Computed values

Formula	Space group	Case	Method	Remark	Result	experiment
PbSrHfSnO6	Pmmm	cell parameters taken from BaSrHfSnO6	r²SCAN+rVV10	doubtful	orientationally averaged effective hole mass (harmonic average) 0.637 m₀	-
CdHg2Zn2S5	Imm2	-	DFT (r2SCAN)	-	formation enthalpy -0.6 eV/atom	-
Mo2VWS8	P-6m2	-	DFT-LDA	doubtful: it includes the strain energy of another functional's geometry	formation enthalpy -1.2 eV/atom	-
zinc-blende InP	F-43m	+1.2% biaxial strain in the (001) plane	r²SCAN0	-	calculated minimum direct band gap 2.231 eV	unstrained InP (F-43m): band gap 1.35 eV (300 K)